1. Ni3Al4 (C2/m), +1% uniaxial strain along [010], other dimensions held: DFT-LDA density of states within about 0.2 eV of the Fermi energy 0.487 states/eV per atom, strain-induced change in total energy 0.708 meV/atom, σ_uniaxial (tensile > 0) 1.775 GPa
2. CoCuGeSi (Pmc2₁, #26), +2.4% [010] uniaxial strain, lateral dimensions fixed: GGA-PBEsol density of states within about 0.2 eV of the Fermi energy 0.348 states/eV per atom, strain-induced change in total energy 4.019 meV/atom, σ_uniaxial (tensile > 0) 4.534 GPa
3. Hf3NbSe8, sheet: GGA-PBEsol density of states within about 0.2 eV of the Fermi energy 0.365 states/eV per atom
4. TaNb₅ (P2/m, #10), constrained to the TaW₅ lattice: DFT-LDA density of states within about 0.2 eV of the Fermi energy 1.263 states/eV per atom
5. fcc Ti: TPSS density of states within about 0.2 eV of the Fermi energy 1.585 states/eV per atom, mean Fermi velocity ⟨v_F⟩ 3.589 10⁵ m/s
6. HfSnSe2Te2 (P3m1), on the lattice of HfPtSe2Te2: SCAN density of states within about 0.2 eV of the Fermi energy 0.183 states/eV per atom
7. ZrMoSe₃Te (P3m1, #156), -1.6% biaxial strain parallel to (0001): rev-vdW-DF2 density of states within about 0.2 eV of the Fermi energy 0.614 states/eV per atom, strain-induced change in total energy 4.542 meV/atom, average in-plane stress (tensile positive) -1.803 GPa
8. NbRe₃ (Cmmm, #65): LDA+SOC density of states within about 0.2 eV of the Fermi energy 1.029 states/eV per atom, mean Fermi velocity ⟨v_F⟩ 4.782 10⁵ m/s
9. Pt2STe, sheet, +1% uniaxial strain along a shortest lattice vector, other dimensions held: WC density of states within about 0.2 eV of the Fermi energy 0.562 states/eV per atom
10. YZnSn (Imma, #74), constrained to the YZnPb lattice: RPBE density of states within about 0.2 eV of the Fermi energy 0.718 states/eV per atom
11. InAuO (Cmme): BLYP (remark: doubtful) density of states within about 0.2 eV of the Fermi energy 0.061 states/eV per atom
12. Ge₂InGaSe₅ (P3m1, #156): GGA-PBE (remark: doubtful) density of states within about 0.2 eV of the Fermi energy 0.096 states/eV per atom
13. WHfS₂Se₂ (P3m1, #156): DFT-LDA density of states within about 0.2 eV of the Fermi energy 0.168 states/eV per atom
14. BaTi₃O₆ (P4/mmm, #123): GGA-PBE density of states within about 0.2 eV of the Fermi energy 0.361 states/eV per atom, spin polarisation near the Fermi level 56.89 %, largest local magnetic moment (spin contribution) 1.537 μ_B
15. Ba2ZrTe4 (I4/mmm): r²SCAN (remark: doubtful) density of states within about 0.2 eV of the Fermi energy 0.076 states/eV per atom
16. Mn₂P (P-62m, #189), ferromagnetic: GGA-PBE density of states within about 0.2 eV of the Fermi energy 0.876 states/eV per atom, spin polarisation near the Fermi level 48.65 %, largest local magnetic moment (spin contribution) 2.642 μ_B [experiment: Mn2P (hexagonal, P-62m): ordered moment 1.68 μB (for Mn, 4.2 K, Mn II site)]
17. CoPd₂NiGe₄ (Pm, #6), uniaxial strain ε = -1.5% along [001]: AM05 density of states within about 0.2 eV of the Fermi energy 0.314 states/eV per atom
18. Zr2NbN3 (Immm): GGA-PBE density of states within about 0.2 eV of the Fermi energy 0.368 states/eV per atom
19. TiMoSi (P-62m, #189), constrained to the TiCoSi lattice: GGA-PBE density of states within about 0.2 eV of the Fermi energy 0.877 states/eV per atom
20. Cu₂ZnO₃ (Immm, #71): GGA-PBEsol density of states within about 0.2 eV of the Fermi energy 0.597 states/eV per atom
21. PtPd2NiGe4 (Pm), +0.5% biaxial strain in the (001) plane: AM05 density of states within about 0.2 eV of the Fermi energy 0.314 states/eV per atom
22. VNbO₄ (I-4m2, #119), -0.5% biaxial strain parallel to (100): GGA-PBEsol density of states within about 0.2 eV of the Fermi energy 0.583 states/eV per atom, spin polarisation near the Fermi level 89.83 %, largest local magnetic moment (spin contribution) 1.643 μ_B, strain-induced change in total energy 0.582 meV/atom, average in-plane stress (tensile positive) -1.130 GPa
23. LiZr₂NiIn (Cmmm, #65), -1% biaxial strain parallel to (001): DFT-LDA density of states within about 0.2 eV of the Fermi energy 0.802 states/eV per atom, strain-induced change in total energy 1.008 meV/atom, average in-plane stress (tensile positive) -0.903 GPa
24. Li₂Mg (Cmcm, #63), constrained to the Li₂In lattice: GGA-PBE density of states within about 0.2 eV of the Fermi energy 0.465 states/eV per atom
25. PdMoTe4 (P-3m1), at 2 GPa: r²SCAN density of states within about 0.2 eV of the Fermi energy 0.539 states/eV per atom
26. SrCaCu₂O₄ (P4/mmm, #123), -3% biaxial strain parallel to (110): DFT-LDA density of states within about 0.2 eV of the Fermi energy 0.177 states/eV per atom
27. HfWCN (P3m1, #156): r²SCAN density of states within about 0.2 eV of the Fermi energy 0.372 states/eV per atom, mean Fermi velocity ⟨v_F⟩ 3.612 10⁵ m/s
28. TiNbAl₆ (C2/m, #12), -1% biaxial strain parallel to (100): DFT-LDA density of states within about 0.2 eV of the Fermi energy 0.308 states/eV per atom, strain-induced change in total energy 3.250 meV/atom, average in-plane stress (tensile positive) -3.349 GPa
29. Ni3Cu4 (C2/m), +0.5% uniaxial strain along [010]: GGA-PBEsol (remark: doubtful) density of states within about 0.2 eV of the Fermi energy 0.838 states/eV per atom, spin polarisation near the Fermi level -14.55 %
30. Hf₃S₂Se₃Te (P3m1, #156): r2SCAN+D3(BJ) (remark: doubtful) density of states within about 0.2 eV of the Fermi energy 0.108 states/eV per atom
31. HfNb (Cmmm, #65): GGA-PBE density of states within about 0.2 eV of the Fermi energy 1.656 states/eV per atom, mean Fermi velocity ⟨v_F⟩ 4.092 10⁵ m/s, relative energy E_rel vs. the CuPt-type polymorph -90.84 meV/atom
32. B2 CoGa (Pm-3m), -4.5% biaxial strain in the (001) plane: GGA-PBEsol density of states within about 0.2 eV of the Fermi energy 0.486 states/eV per atom, mean Fermi velocity ⟨v_F⟩ 4.223 10⁵ m/s, strain-induced change in total energy 16.80 meV/atom, average in-plane stress (tensile positive) -5.805 GPa